Simulation summary

With DFT-PBEsol, we obtain for the (010) surface of HfO2 (P21212) (5.1 Å film) a surface energy of 2.68 J/m^2.